tetragonal ScSe4Y4(110) surface (I4/m), 12.3 Å thick
functional: r²SCAN
WF: 3.02 eV